Computed values

Task: estimate the r2SCAN with semicore states result for a Ga atom (bonded to 4 O at 1.81 to 1.89 Å) (the highest in coupling of 4 such) in amorphous mixed oxide of indium, gallium and zinc in the atomic proportions 1:4:1 (quenched, defect-free, sample ID 3) (remark: such values missed their lab check; a learned potential made the glass).
Answer: C_Q(⁷¹Ga) 25.5 MHz

Task: estimate the BEEF-vdW on rescaled rev-vdW-DF2 geometries result for F diffusion away from the bulk at the Si-terminated TaSi2(10-12) surface (F_sub → F_ads between lowest-energy sites, starting depth ≤ 2.15 Å, weakest-bound of 5 adatoms per cell (4.9 nm⁻²), the rest coadsorbed) (remark: not checked against measurements; a host atom moved far off its site).
Answer: overall classical barrier height (ZPE excluded) 0.30 eV

Task: estimate the r2SCAN + transition-state theory result for F_O in a-Ga2O3 (site mean) (remark: a learned potential made the glass; not checked against measurements; a lower hop is often missed; one hop doesn't show how mobile it is).
Answer: log₁₀(k/s⁻¹) for the lowest-barrier F hop to another site, q = +1, 100 °C -6.0, log₁₀(k/s⁻¹) for the lowest-barrier F hop to another site, q = +1, 250 °C -0.7 and log₁₀(k/s⁻¹) for the lowest-barrier F hop to another site, q = +1, 400 °C 2.2

Task: estimate the r2SCAN+rVV10 result for the band of the O-H stretch of hydrogen-bonded OH bonded to Si (the higher in wavenumber of 2 such; one mode per cell) at the reacting site before the step Ge-O-H* + Hf(NMe2)4 → Ge-O-Hf(NMe2)3* + HNMe2 (earlier: GeCl4 binds at O-H and loses Cl as HCl, then H2O replaces the grafted group's Cl with OH, releasing HCl (three times)) on hydroxylated α-cristobalite SiO2(101) (single silanols, 4.9 OH/nm²) (A_cell = 1.6 nm²) (remark: such values missed their lab check in r2SCAN+rVV10; rough for a hydrogen-bonded group).
Answer: anharmonic frequency (Morse estimate) 3408 cm⁻¹